Calculated properties

MnV2Se2S2 [C2/m] | r2SCAN meta-GGA | average self-force constant of Mn 63 N/m | average self-force constant of V 156 N/m | average self-force constant of Se 143 N/m | average self-force constant of S 115 N/m
CuSbS3 [R-3, rhombohedral], for T = 600 K | r²SCAN+rVV10 | lattice thermal conductivity κL in the a direction 7.8 W/(m K) | κL,b 7.8 W/(m K) | lattice thermal conductivity along the c axis 1.1 W/(m K)